Simulation summary

1. Ba₂WO₄ (I4/mmm): DFT (r2SCAN) formation energy per atom -2.7 eV per atom
2. Ba₅C₂₄F₈ (P-3): DFT (r2SCAN) formation energy per atom -1.4 eV per atom
3. ScSbO₄ (P-42₁m): DFT (r2SCAN) formation energy per atom -2.5 eV per atom
4. Cu₃TeS₂ (Imm2): DFT (r2SCAN) formation energy per atom -0.2 eV per atom
5. Au3Sn4 (R-3m): DFT (r2SCAN) formation energy per atom -0.1 eV per atom
6. Rb₁₂Th₆Se₁₉ (Cm): r²SCAN+rVV10 formation energy per atom -1.7 eV per atom
7. Sr16Ni13H48 (Fm-3m): DFT (PBEsol) formation energy per atom -0.5 eV per atom
8. MgCdIn2 (F-43m): r²SCAN+rVV10 formation energy per atom 0.0 eV per atom
9. fluorite-type thulium dihydride: DFT (PBEsol) formation energy per atom -0.8 eV per atom [expt.: formation enthalpy -53.8 kcal/mol (from dissociation pressures)]
10. ScTaO4 (P21/c): DFT (r2SCAN) formation energy per atom -3.5 eV per atom
11. LiTaI6 (R-3): r²SCAN+rVV10 formation energy per atom -0.7 eV per atom
12. Li₂CrO₃ (C2/m): r²SCAN+U formation energy per atom -2.2 eV per atom
13. IrAlSi (Cmce): DFT (r2SCAN) formation energy per atom -0.8 eV per atom
14. AlCrP₂O₂N₄ (P2₁/m): DFT (r2SCAN) formation energy per atom -1.4 eV per atom
15. Bi₂AsTe₂SI₃ (P3m1): rev-vdW-DF2 formation energy per atom -0.3 eV per atom
16. sodium iron(II) phosphate (NaFePO₄) (Pna2₁): r²SCAN+U formation energy per atom -2.3 eV per atom